Simulation summary

ScAuGa2 (P4/mmm) by r²SCAN -> real part ε_1 of the complex permittivity for 633 nm light -3.2, imaginary part of the dielectric function at 633 nm 22
IrRuYP₂ (No. 119) by r²SCAN -> real part ε_1 of the complex permittivity for 633 nm light 0.13, imaginary part of the dielectric function at 633 nm 19
Ca2La3Ir2 (C2/m) by r²SCAN -> real part ε_1 of the complex permittivity for 633 nm light -3.3, imaginary part of the dielectric function at 633 nm 12
Sc5O5N (C2/m) by r²SCAN -> real part ε_1 of the complex permittivity for 633 nm light -2.2, imaginary part of the dielectric function at 633 nm 2.2